First-principles data

Crystal  Symmetry  System  lab value  Method  Remark  Result
zircon-type hafnium silicate  -  Mg(i) defect  -  DD-RSH-CAM  a lower state may be missing; the carriers may be the host's own; this method missed its lab check  trap level E_t − E_v (2+/0) 6.57 eV; trap depth E_c − E_t (2+/0) 2.29 eV
wurtzite gallium nitride  -  Ir(Ga) defect, net spin 2 μB at charge 0 and 3 μB at charge -1  -  HSE06  -  trap level E_t − E_v (0/-) 2.57 eV; trap depth E_c − E_t (0/-) 0.64 eV
diamond cubic silicon  -  Re(i) defect, in its lowest form at each charge  Si (Fd-3m): defect level below the conduction band 0.35 eV (for Re, donor, probably interstitial)  DD-r²SCAN  -  trap level E_t − E_v (+/0) 0.70 eV; pressure coefficient of the (+1/0) transition level relative to the valence band maximum -11 meV/GPa; d[E_C − ε(+1/0)]/dP -6 meV/GPa
monoclinic HfO2  P21/c  Re on Hf's site  -  r²SCAN with HSE06 band edges  spin-orbit coupling matters here, and is left out; less sure for a partly filled d or f shell; the host's gap may be too narrow  trap level E_t − E_v (3+/2+) 1.24 eV; trap depth E_c − E_t (3+/2+) 4.45 eV; trap level E_t − E_v (2+/+) 1.83 eV; trap depth E_c − E_t (2+/+) 3.86 eV; trap level E_t − E_v (+/0) 2.93 eV; trap depth E_c − E_t (+/0) 2.76 eV
cubic STO  -  P(O) defect  -  DD-RSH-CAM  this method missed its lab check  trap level E_t − E_v (3+/-) 3.28 eV; trap depth E_c − E_t (3+/-) 0.99 eV
sapphire (aluminum oxide)  -  Au(i) defect, net spin 0 μB at charge +3 and 1 μB at charge +2, in a metastable form at charge +2  -  HISS  the same atoms are lower as another defect; this method missed its lab check  trap level E_t − E_v (3+/2+) 2.69 eV; trap depth E_c − E_t (3+/2+) 6.76 eV
YAG (Y3Al5O12)  Ia-3d  Ti on Al's site, on the 16a site with 6 O neighbours at a mean 1.92 Å  -  r²SCAN with HSE06 band edges  less sure for a partly filled d or f shell; the host's gap may be too narrow; this method missed its lab check  trap level E_t − E_v (+/0) 4.52 eV; trap depth E_c − E_t (+/0) 1.73 eV
isolated phosphorus adatom on an unsupported 2H-WSe2 monolayer  -  -  -  dielectric-dependent range-separated hybrid r²SCAN  the same atoms are lower as another defect; such values missed their lab check  trap level E_t − E_v (+/0) 0.48 eV; trap depth E_c − E_t (+/0) 2.10 eV; absolute (+1/0) transition level (vacuum level = 0) -5.29 eV; trap level E_t − E_v (0/-) 1.98 eV; trap depth E_c − E_t (0/-) 0.60 eV; absolute (0/-1) transition level (vacuum level = 0) -3.79 eV